Computed values

We ran DFT (r2SCAN) on the Sr-Mg compound SrMg3 in R-3m and found that its lightness in the CIE L*a*b* color space is 87, its CIELAB red-green coordinate a* is 2, its CIELAB b* is -1 and its C* is 3. When the La-Ir-Zn compound LaIr2Zn2 in P4/mmm is calculated with DFT (r2SCAN), the lightness in the CIE L*a*b* color space is 82, the CIELAB red-green coordinate a* is -1, the CIELAB b* is 10 and the C* is 10. When scandium zirconium nitride (Sc2ZrN) in Immm is calculated with DFT (r2SCAN), the lightness in the CIE L*a*b* color space is 76, the CIELAB red-green coordinate a* is -2, the CIELAB b* is 5 and the C* is 5. When CsCl-type iron monosilicide is calculated with DFT (r2SCAN), the lightness in the CIE L*a*b* color space is 75, the CIELAB red-green coordinate a* is -6, the CIELAB b* is 4 and the C* is 7.